r2SCAN+rVV10//rev-vdW-DF2 gives SiH₄* → SiH₃* + H* on Ru(0001) precovered with 7.9 O/nm² (supercell area of 1.02 nm²) (remark: the same calculation in rev-vdW-DF2 missed its lab check on clean surfaces' barriers; it may split as it lands; the top lies below the separated reactants or products) a forward barrier Ea,fwd, referenced to the adsorbed reactant of 0.02 eV.

r2SCAN+rVV10//rev-vdW-DF2 gives CH₂CO* → CH₂C* + O* on Rh(111) (remark: the same calculation in rev-vdW-DF2 missed its lab check; the slab's lower magnetic state isn't used) a forward barrier Ea,fwd, referenced to the adsorbed reactant of 1.40 eV and an apparent activation barrier, referenced to the gas-phase reactant of -0.68 eV.

rev-vdW-DF2 gives CHCCCCH* → CHCCC* + CH* on Mo(110) (remark: this method missed its lab check) a forward barrier Ea,fwd, referenced to the adsorbed reactant of 0.53 eV.

optB88-vdW//rev-vdW-DF2 gives CH₃C(CH)OH* → CH₃C(C)OH* + H* on Ir(111) (remark: the same calculation in rev-vdW-DF2 missed its lab check) a forward barrier Ea,fwd, referenced to the adsorbed reactant of 0.14 eV.

RPBE//rev-vdW-DF2 gives SiCl₂I* dissociation to SiCl₂* + I* over the hexagonal MoSi₂(10-11) surface with Si termination (remark: the surface itself rearranges) a forward barrier Ea,fwd, referenced to the adsorbed reactant of 0.09 eV.